crystal & space group & system & method & remark & calculated direct band gap [eV] & expt. \\
\hline
ordered Si0.5Ge0.5 & #156 & - & PBE & - & 0.195 & - \\
SnHf3O8 & #25 & - & PBE & - & 2.920 & - \\
Al2ScYO6 & #164 & - & HSEsol & - & 5.888 & - \\
SeS2 & C2 & - & PBE+D3(BJ) & - & 1.551 & - \\
ordered Mg0.75Hg0.25O & #65 & - & AM05 & - & 1.032 & - \\
Sn3S2Se4 & #12 & - & PBE0@PBE & - & 1.979 & - \\
ordered Sc0.25Ga0.25Al0.5N & #111 & (001) in-plane biaxial strain of +1.6% & LDA & - & 3.281 & - \\
cubic PbTiO3 & Pm-3m & started as Pmmm & PBE & - & 1.645 & - \\
rock salt strontium selenide & - & - & HSE06@PBE & - & 3.725 & smallest direct gap = 4.47 eV (NaCl structure, 2 K, at X) \\
T2-Al2MgC2 & - & - & HSE06@PBE & - & 3.866 & - \\
ordered Sn0.75Ge0.25O & #8 & - & HSE06@PBE & - & 2.579 & - \\
Pb3HfTi2O9 & Cmmm & - & HSE06 & - & 3.350 & - \\
Zr2HfGeO8 & #38 & at 6 GPa & TPSS & - & 2.945 & - \\
half-Heusler NiHfSi & - & (001) in-plane biaxial strain of -1.5% & PBE & - & 1.050 & - \\
Sr3Si2Sb4 & #15 & - & LAK & - & 0.942 & - \\
ordered SnSe0.5Te0.5 & - & two-dimensional structure, biaxial strain ε∥ = +1% & HSE06@PBE & doubtful: the k-points may have missed a band edge, or a crossing of bands & 1.281 & - \\